According to optB88-vdW on rev-vdW-DF2 geometries, an ordered monolayer of the sulfonic acid C4H10O3S (R-SO3H → RSO3* + ½ H2, R = butyl) on adsorbate-free RuAl(110) (remark: not checked against measurements; r2SCAN+rVV10's magnetism here may be an artefact; a small difference, which magnifies errors) has a ΔE_rxn per additional molecule for a coverage change from 3.19 to 3.99 nm⁻² (exothermic if negative) of -2.1 eV.

At the r2SCAN+rVV10 level, a surface Ti atom (bonded to 2 H and 9 Ti, and to Si of the adsorbate; 0.2 Å above the adsorbate-free surface's top heavy atom) beside the adsorbed product of the step SiH4 → SiH3* + H* on bare Ti(0001) surface (adsorbate coverage of 0.84 per nm²) (remark: the product may have lower forms) shows a shortest Ti–H bond of 1.92 angstrom, a largest bond length d(Ti–H) of 1.97 angstrom, a shortest Ti–Ti bond length of 2.85 angstrom, a largest bond length d(Ti–Ti) of 3.00 angstrom and a bond length between surface Ti and adsorbate Si of 2.60 angstrom.

According to DD-r2SCAN, the lithium-platinum pair (Liᵢ–Pt_Si) in c-Si (total magnetic moment 0 μB for q = +1 and 1 μB for q = 0) (remark: the spin is unsure) has a configuration coordinate displacement ΔQ for the +1/0 transition of 1.49 amu^½ Å and a maximum atomic displacement between charge states +1 and 0 of 0.09 angstrom.

According to rev-vdW-DF2, AlH(CH3) adsorbed on Al-terminated Al3Ti(110) precovered with 17.1 Al per nm² (1.4 nm² cell) has an adsorbate net charge from Bader charge analysis of -0.29 e, a work function change upon adsorption, ΔΦ of -0.01 eV and a highest harmonic vibrational frequency of the adsorbate of 3016 1/cm.

At the r2SCAN level, a Ge dangling bond backed by two Si and one Ge near the interface of SiO₂ on relaxed Si₀.₅Ge₀.₅(001) (0.9 Å into the Si0.5Ge0.5 from interface 1, total charge 0, reaction: Ge-H → H in one of that atom's back bonds) (remark: one path at one site in one model; the products have a lower arrangement; the same calculation in HSE06 missed its lab check) shows an energy of the transition state relative to the final state of 0.17 eV and an energy of the final state relative to the initial state of 1.40 eV.

At the rev-vdW-DF2 level, solid Cr(C7H5F3)(C7H5N) (C7H5F3 has SMILES FC(F)(F)c1ccccc1, C7H5N has SMILES N#Cc1ccccc1) (P21/c molecular crystal with 4 formula units in the primitive unit cell) (remark: this method missed its lab check on differences between like compounds; melting and decomposition are ignored; this method overstates metal-organics' vapor pressures, on average over tenfold; this functional's sublimation energies depend on the pseudopotentials) shows a log10 vapour pressure (Pa) at 25 °C of -2.9, a log10 vapour pressure (Pa) at 75 °C of -0.2, a log10 vapour pressure (Pa) at 125 °C of 1.9, a log10 vapour pressure (Pa) at 175 °C of 3.4 and a T_subl at p_sat = 1 Torr of 406 K.

According to r2SCAN, O interstitial near the Si(110) interface with SiO₂ (1.2 Å from interface 2 into the Si, q = 0: bonded to 2 Si, q = -2: bonded to 2 Si) (remark: one site in one model; one charge is only metastable; its rebonding leaves an atom further out short of a bond; a charge may be bound only by the small cell; the same calculation in HSE06 missed its lab check) has a thermodynamic transition level ε(0/-1) relative to the Si valence band maximum of 3.38 eV and a thermodynamic transition level ε(-1/-2) relative to the Si valence band maximum of 0.81 eV.

According to DD-PBE0 on HSE06 geometries, the magnesium-fluorine pair (Mg_Al–F_O) in theta-Al₂O₃ (charge -1, spin 1/2, on the O site with 3 Al at a mean 1.83 Å and the Al site with 6 O at a mean 1.93 Å, about C1 symmetry, nucleus: F with 2 Al at 1.85 to 1.89 Å and 1 Mg at 2.14 Å, part of the defect, 1.89 Å from the atom with the most spin) (remark: this charge is never the stable one) has an a_iso(¹⁹F) of 1113 MHz, an anisotropic ¹⁹F hyperfine constant b (A∥ = a + 2b) of 56.6 MHz and an integrated spin magnetization in the atom's Voronoi volume of 0.085 electrons.

According to r2SCAN+rVV10, a shorted capacitor of polar (Pca21) HfO2 (001) between B-ended ZrB2(0001) electrodes (8 cation planes thick, AlB2-type ZrB2 strained to fit the film, abrupt single-domain model, polarization counted from cubic fluorite) (remark: this method missed its lab check; includes any change in the interface's bonding) has an n-type Schottky barrier for P away from the electrode relative to P toward it of -1.14 eV and an effective screening length of the metal–ferroelectric interface of -0.075 angstrom.

According to HSE06 ΔSCF on r2SCAN+rVV10 geometries, a surface Zn atom (bonded to 3 O; 1.5 Å below the adsorbate-free surface's top heavy atom) beside reacted AlMe3 (split into C2H6Al (on O) and CH3 (on Zn)) on hydroxylated (0001) slab of wurtzite ZnO (bridging OH: 5.6 nm⁻²) (adsorbate coverage of 0.92 per nm²) (remark: its lab check passed, but had no case like this; the slab has an unscreened polarization field; the slab's own field lowers the top's lines by roughly 0.2 eV against the substrate's; other products may be lower) has an EB(Zn 2p3/2) − EB(substrate Zn 2p3/2) of 0.68 eV.

According to r2SCAN on HSE06 geometries, the silicon-magnesium pair (Si_Al–Mg_Al) in wurtzite AlN (charge +1, spin 1/2, about C1 symmetry, nucleus: Al with 4 N at 1.87 to 1.91 Å, 1.91 Å from the atom with the most spin) has an aluminum-27 nuclear quadrupole coupling eQV_zz/h of 5.12 MHz and an integrated spin magnetization in the atom's Voronoi volume of -0.004 electrons.

At the PBEsol on HSE06 geometries level, a titanium substitutional (Ti_C) in C (space group Fd3̄m) (q = +1, S = 1/2, approximately C1 symmetry) shows a summed spin population Σρ(C) of 0.85 electrons and a summed spin population Σρ(Ti) of 0.15 electrons.

At the RPBE level, Co diffusion along the coincident-site Rh(111)/Si₃N₄(0001) heterointerface (β-Si₃N₄) (lattices matched 25:3 by surface cells, in-plane rotation 30°, Si₃N₄ lattice strained to fit by 2% and 2%) (remark: the same calculation in r2SCAN missed its lab check; an idealized interface) shows an energy barrier for migration along [1̄01] of the pair formed by Co on a Rh site and a Rh vacancy of 1.72 eV, an energy barrier for migration along [12̄1] of the pair formed by Co on a Rh site and a Rh vacancy of 1.72 eV, an Em^[1̄01] (Co interstitial/interstitialcy) of 1.44 eV and an Em^[12̄1] (Co interstitial/interstitialcy) of 1.44 eV.

According to HSE06 on r2SCAN geometries, an H atom (neighbours Zn at 1.76 Å (which has 3 O), Zn at 1.78 Å (3 O), Zn at 1.88 Å (3 O); nearest O at 2.70 and 2.79 Å) at an O vacancy holding one H (charge -1; as H on metal; the missing O was bonded to 4 Zn; nearest metals Zn at 1.9 Å, Zn at 1.9 Å, Zn at 2.0 Å, Zn at 2.5 Å and In at 3.0 Å) in amorphous In-Zn-O with In:Zn = 1:5 (remark: such values missed their lab check, which had only other elements; a learned potential made the glass; it may ionize in a larger cell; metals trap two of the electrons, and in HSE06 such forms are almost never as stable as charge +1) has a ²H quadrupole coupling C_Q (eQV_zz/h) of 0.040 MHz and an asymmetry parameter of the nuclear quadrupole interaction of 0.82.

According to HSE06, As replacing Si near the interface of a SiO₂ overlayer on Si₃N₄ (d = 1.1 Å from interface 2 into a-SiO₂, first shell 1 N / 3 O) (remark: one site in one model; this method missed its lab check) has a thermodynamic charge-state transition energy (0/-1) measured from the valence band top of amorphous SiO₂ of 3.50 eV and a (0/-1) charge transition level below the CBM of amorphous SiO₂ of 3.97 eV.

According to optB88-vdW//rev-vdW-DF2, the reaction SiH3CH3* → SiH2CH3* + H* on Si-terminated tetragonal MoSi2(112) precovered with 6.5 CH3 per nm² (1.24 nm² cell) (remark: the same calculation in rev-vdW-DF2 missed its lab check on clean surfaces' barriers; the surface itself rearranges; an adsorbed state may be short-lived; the layer has a lower arrangement that the search missed; the barrier may be far too high, as the path may not begin at the reactant's lowest pose; counts from the reactant's rearranged layer; the top may be too high, as its layer is in a higher form than the reactant's; may include a further rebuilding of the surface; the barrier may be far too high, as the top wasn't joined to the reactant; no saddle, as the path falls straight to the products) has a maximum of the proposed path's energy profile (separately adsorbed products set to zero) of 0.99 eV.

At the PBEsol on r2SCAN geometries level, Pt_Ti substitutional defect in amorphous TiB₂ (mean value over the sites sampled) (remark: not checked against measurements; a learned potential made the glass) shows a substitutional energy with respect to bulk platinum and bulk titanium of 1.57 eV.

At the HSE06-D3(BJ)//r2SCAN+rVV10 with a ωB97M-V cluster correction level, the etch step (*N)Si(OH)3 + H2O(g) → *NH + Si(OH)4(g) (H2O breaking the last Si-N back bond, with a neighbouring group of the surface as the proton's relay; once the site has reacted with 2 H2O) on β-Si3N4(0001) with 6.0 OH and 6.0 NH per nm² (1.50 nm² cell) (remark: r2SCAN+rVV10 missed its lab check on barriers; the reference surface relaxed to a lower form; the surface is metastable, as it has a lower form) shows an E_act (adsorbed reactants → TS) of 1.89 eV, a TS energy relative to isolated reactants of 1.29 eV and an energy barrier for the back reaction from the adsorbed product complex of 2.00 eV.

According to optB86b-vdW on r2SCAN geometries, Sc migration by the vacancy mechanism in ScAl (space group Pm-3m) (self-diffusion, rich limits set by the pure elements or spontaneous vacancies, ignoring other compounds) (remark: the same calculation in r2SCAN missed its lab check; the whole cell distorts, so it may depend on the cell's size; an upper bound; diffusion in real samples may be far faster) has a diffusion activation energy at the equilibrium vacancy concentration under Sc-rich conditions of 2.60 eV and a diffusion activation energy at the equilibrium vacancy concentration under Al-rich conditions of 1.65 eV.

According to r2SCAN+rVV10, Be+Hf co-substituted rocksalt AlN (cation-site fractions: 25% Be, 25% Hf) (unstressed, disorder represented by a single Al₂₄Be₁₂Hf₁₂N₄₈ quasirandom cell) (remark: this method missed its lab check) has a total energy relative to the wurtzite structure of 193.7 meV per formula unit.

According to HSE06 (partly with r2SCAN force constants) + T-matrix and Boltzmann transport, a rhenium-for-magnesium substitution (Re_Mg) in Mg1 O1 (space group Fm3̄m) (q = -1, n_def = 1 × 10²⁰ cm⁻³, no scattering by free carriers) (remark: the same calculation in r2SCAN missed its lab check on dopants that give free carriers) has a lattice thermal conductivity κL at 300 K in the mass-only approximation for defect scattering of 42.3 W/m-K.

According to binary-encounter-Bethe (BEB) theory on G0W0 levels//ωB97X-D3(BJ), gaseous Si(SiH3)3 (name: tris(silyl)silicon) (remark: not checked against measurements) has an incident electron energy at maximum ionization cross section of 56 eV.

According to harmonic transition-state theory on RPBE//rev-vdW-DF2, RuO₄(ads) → RuO₃(ads) + O(ads) over O-precovered (12.3 per nm²) Ru/Si-terminated RuSi(110) of the CsCl type (slab cell with a surface area of 0.97 nm²) (remark: the surface itself rearranges; the layer rearranges into a higher form than its reference, and a lower one may exist; an adsorbed state may be short-lived; the layer has a lower arrangement that the search missed; the barrier may be too high, as the path starts above the reactants' lowest state; the search may have missed a lower arrangement of the layer; may include a further rebuilding of the surface; an earlier saddle may be higher; may be too fast, as any rise to the separated fragments isn't counted) has a 200 °C forward rate constant, log10(k/s⁻¹) of 6.6, a 300 °C forward rate constant, log10(k/s⁻¹) of 7.7 and a 400 °C forward rate constant, log10(k/s⁻¹) of 8.5.

At the r2SCAN level, an O atom (bonded to 3 In; 1.61 Å from the defect) at an O vacancy (charge +2; the missing O was bonded to 4 In; nearest metals In at 2.2 Å, In at 2.3 Å, In at 2.4 Å, In at 2.8 Å and Zn at 3.2 Å) in amorphous In-Zn-O with In:Zn = 1:1 (remark: not checked against measurements; a learned potential made the glass; without the cell's charged background, about 0.2 eV higher per unit of positive charge; with the core hole its sign may differ) shows a ΔEB(O 1s, initial state) with respect to the pristine-film O average of -0.16 eV and an O 1s BE shift (initial state only, same atom, defective minus pristine) of 0.31 eV.

According to PBEsol ΔSCF on r2SCAN+rVV10 geometries, a surface S atom (bonded to H, and to 2 O of the adsorbate; 0.9 Å above the adsorbate-free surface's top heavy atom) beside reacted O3 (split into HO2 (with H from the slab, on S) and HOS (with SH from the slab, on Zn)) on zinc-blende ZnS(110) at one H₂S per top Zn, of which 1/3 have split into SH and H (adsorbate coverage of 0.82 per nm²) (remark: its lab check passed, but had no case like this; the surface is metastable, as it has a lower form; other products may be lower; less sure, as electrons probably drifted into a level that the hole pulls down) has a S 2p3/2 core-level binding energy (CLBE, from the surface's pre-adsorption vacuum level, aligned to one measured peak) of 171.93 eV and an EB(S 2p3/2) − EB(substrate S 2p3/2) of 5.46 eV.

At the HSE06 level, an osmium-for-gallium substitution (Os_Ga) in wurtzite GaN (charge +2, spin 1/2, about Cs symmetry, nucleus: Ga with 4 N at 1.92 to 2.03 Å, 3.29 Å from the atom with the most spin, mean of 2 alike) (remark: the isotropic part lacks core polarization) shows a smallest-magnitude principal value of the ⁶⁹Ga hyperfine tensor of 26.8 MHz, a gallium-69 hyperfine parameter along the principal axis of second-strongest coupling of 27.2 MHz and a largest-magnitude principal value of the ⁶⁹Ga hyperfine tensor of 40.5 MHz.

According to r2SCAN, an ordered alloy with Sb substituting for 1 of 16 Ge atoms in Ge (space group Fd3̄m) (charge-neutral Ge₁₅Sb cell with R3m symmetry, under [111] uniaxial tensile stress, remaining stresses zero) has a volume change at 15% tensile strain of 10.5 %, a volume change at 17.5% tensile strain of 12.7 %, a volume change at 20% tensile strain of 15.1 % and a volume change at 22.5% tensile strain of 18.0 %.

According to HSE06 on r2SCAN geometries, Si3Ge (P-4m2) with Tl on 6.25% of the Ge sites (7.5×10²⁰ cm⁻³) (ordered alloy, periodic array of neutral dopants, at the undoped r2SCAN lattice, no spin-orbit coupling) (remark: this method missed its lab check) has a computed host band gap change from the same number of free holes alone (jellium countercharge, no dopant atoms) of -0.022 eV, a hole optical mass in the jellium-doped pure host at equal carrier density of 0.343 mₑ and an unscreened plasmon energy of the undoped host at matched hole density in a homogeneous neutralizing background of 1.74 eV.

According to r2SCAN+rVV10, the etch step (*CH2)Si(CH3)3 + HF(g) + H2O(g) → *CH3 + H2O(g) + SiF(CH3)3(g) (HF breaking the last Si-C back bond, with H2O as the proton's relay) on α-cristobalite SiO₂(101) surface with 4.9 single silanols/nm² (A_cell = 1.63 nm²) (remark: this method missed its lab check on barriers) has an E_act (adsorbed reactants → TS) of 1.49 eV, a TS energy relative to isolated reactants of 0.03 eV, an energy barrier for the back reaction from the adsorbed product complex of 2.23 eV and a maximum energy increase from any state to any later state along the reaction path, counting desorption of 1.49 eV.

According to HSE06, H interstitial near the Ge(110) interface with GeO₂ (on the a-GeO₂ side, 1.3 Å from interface 2, bonds to O: 1 at charge +1, 1 at charge -1) (remark: one site in one model; one charge is only metastable; the H stays a proton, with its electrons on the stack's own atoms; its depth differs with its charge; this method missed its lab check) has a thermodynamic transition level ε(+1/-1) relative to the Ge valence band maximum of 0.75 eV, a (+1/-1) charge transition level below the CBM of Ge of -0.09 eV, a thermodynamic charge-state transition energy (+1/-1) measured from the valence band top of amorphous GeO₂ of 4.14 eV and a (+1/-1) charge transition level below the CBM of amorphous GeO₂ of 1.05 eV.

According to RPBE//rev-vdW-DF2, Mo(NH₃)P(PF₃)₂_ads → Mo(NH₃)P(PF₃)_ads + PF₃_ads on Mo₂N(001) (β phase, Mo/N surface termination) (remark: this method puts whole depositions too far uphill) has a surface reaction energy ΔE, each adsorbate in its own cell of 0.35 eV.

According to rev-vdW-DF2//r2SCAN+rVV10, the reaction Ga(SCH3)2* + F* → Ga vacancy + GaF(SCH3)2(g) at a top Ga atom (originally bonded to 5 F) on GaF₃(011̄2) slab at its fivefold-coordinated site (2.01 nm² slab cell) (remark: not checked against measurements; a state may be metastable) has an etch product desorption energy of 3.75 eV.